Computed values

* hydroxylated α-cristobalite SiO2(101) with 4.9 single silanols per nm², reaction O-VOCl2* + H2O + H2O → O-VOCl(OH)* + HCl + H2O (co-reactant's ligand exchange; following O-H* + VOCl3 → O-VOCl2* + HCl; the grafted V is bonded to one O of the surface), 1.63 nm² simulation cell: transition-state theory on ωB97M-V//r2SCAN+rVV10 (remark: r2SCAN+rVV10 missed its lab check on barriers; the products lie above the transition state) log₁₀ of the first-order rate constant for reaction from the adsorbed state, in s⁻¹, at 100 °C 4.1, log₁₀ of the first-order rate constant for reaction from the adsorbed state, in s⁻¹, at 200 °C 6.0, log₁₀ of the first-order rate constant for reaction from the adsorbed state, in s⁻¹, at 300 °C 7.3, log₁₀ of the first-order rate constant for reaction from the adsorbed state, in s⁻¹, at 400 °C 8.1